dimer-reconstructed Si(100)-(2×1) surface with each dimer atom capped by one Cl, etch step Cl(g) → Cl (on its neighbour Si), with the surface's C-Si (the named bond) parted (the first reaction of Cl• near the C-Si dimer bond of (*Si)2(*SiCl)CCl; C in place of the reacting Si atom), cell area 1.18 nm² / r2SCAN+rVV10 (remark: without the halogen atom's spin-orbit coupling) / zero-point energy contribution to the adsorption energy prior to reaction 0.01 eV
amorphous HfO2 with 6.7 OH per nm², reaction O-H* + Si2Cl6 → O-Si(SiCl3)Cl2* + HCl (first ligand exchange; SiCl3 = trichlorosilyl), 1.19 nm² cell / r2SCAN+rVV10 (remark: one patch of a glass that a learned potential made) / zero-point vibrational energy (ZPVE) correction to the adsorption energy prior to reaction 0.04 eV